Calculated properties

Calculations on lead metastannate (space group R-3, rhombohedral) with GGA-PBEsol yield a stiffness matrix element C33 of 18.39 GPa, a stiffness matrix element C44 of 17.85 GPa, a ν (Hill average) of 0.253, a vL (polycrystal) of 3.076 km/s, a polycrystalline transverse sound velocity of 1.770 km/s and a Debye temperature (elastic) of 230.0 K.
Calculations on Sc2RuMg2 (space group I4/mmm, tetragonal) with GGA-PBEsol yield a stiffness matrix element C33 of 63.22 GPa, a stiffness matrix element C44 of 50.56 GPa, a ν (Hill average) of 0.260, a vL (polycrystal) of 5.349 km/s, a polycrystalline transverse sound velocity of 3.046 km/s and a Debye temperature (elastic) of 369.8 K.